Computed values

- cubic Laves phase ScCo2: r²SCAN spontaneous magnetization 0.60 T, spin polarization ratio at the Fermi level -61 %
- C6H4N2O4 in P21/c, #14: r2SCAN+rVV10 rate of change of the band gap with pressure -171 meV/GPa, computed change in band gap per unit volumetric strain 2.65 eV, computed direct-gap volume deformation potential a_V 2.54 eV, B 15.4 GPa
- La3YAl4 in P4/mmm, #123: r²SCAN spectral width of the indefinite-permittivity range 0.00 eV, average interband dielectric loss factor ε″ over the 800–2500 nm band 35
- Mg2Zn3Ge in R-3m: r²SCAN spectral width of the indefinite-permittivity range 0.00 eV, average interband dielectric loss factor ε″ over the 800–2500 nm band 58
- Y2VB6 in P6/mmm, #191: r²SCAN Fermi-level DOS projected onto Y 4d orbitals (per eV per Y atom) 0.39, Fermi-level DOS projected onto V 3d orbitals (per eV per V atom) 0.39, Fermi-level DOS projected onto B 2p orbitals (per eV per B atom) 0.087
- MgHfZr in P4/nmm, #129: r²SCAN worst-axis ρ_0λ 35.4 ×10⁻¹⁶ Ω m²
- TlNpBr6 in R-3, #148: r2SCAN+rVV10 effective valence band density of states (300 K) 2.6e+19 cm⁻³, splitting between the top valence band and the next same-spin band 0.56 eV, E_VBM − E_VBM(opposite spin) 0.38 eV
- antiperovskite MgNi3C: r²SCAN wavelength of the dip in reflectivity 440 nm, minimum reflectance of the dip 35 %
- TmCd2 in P6/mmm, #191: r²SCAN number of electrons in occupied 5d states per Tm atom 2.6, centroid of the occupied Tm 5d PDOS (E_F = 0) -1.82 eV, number of electrons in occupied 4d states per Cd atom 9.9, centroid of the occupied Cd 4d PDOS (E_F = 0) -9.11 eV
- Ti4CrCo3 in P4/mmm, #123: r²SCAN bare Drude plasma energy 3.60 eV, minimum principal-axis bare plasma energy ħω_p,min 2.67 eV, ħω of the lowest plasmon 16.54 eV, solar absorptance of an opaque sample 47 %, luminous transmittance T_lum for a 10 nm thin film 18 %, spectral width of the indefinite-permittivity range 0.00 eV
- NbS3 in P21/m, #11: r2SCAN+rVV10 volume-normalised absorption cross-section of a small spherical particle in water over 400–700 nm 14 μm²/μm³, volume-normalised absorption cross-section of a small spherical particle in water over 700–1350 nm 4.2 μm²/μm³
- BaPt in Cmcm: r²SCAN N(E_F) with SOC 0.08 per eV per atom